DFT results

crystal, symmetry, system, functional, remark, result
additional He atom in a-Ti35Al15N50, -, "in one cell, at the most stable site, with nearby atoms N 2.35, N 2.42, Al 2.46, Ti 2.48, N 2.50, N 2.50, N 2.56, N 2.59, Ti 2.59, Al 2.61, N 2.64, Ti 2.67, Ti 3.02, Ti 3.08 Å away", r2SCAN, a learned potential made the glass, Bader charge of He -0.07 e; rough partial volume of He 3.1 Å³; change in the cell's magnetic moment on adding He -0.05 μB; largest displacement of a host atom (one of N) 0.13 Å
Ni2Si, Pnma, "He migration by the interstitial mechanism, at the highest saddle for diffusion along [010], He next to 3 Ni and 1 Si", r2SCAN, -, Bader charge of He -0.12 e; Bader volume of He 3.7 Å³
Si3Ti5, P63/mcm, "He interstitial defect, most stable position, He coordination: 3 Ti", r2SCAN, -, Bader charge of He -0.18 e; Bader volume of He 5.0 Å³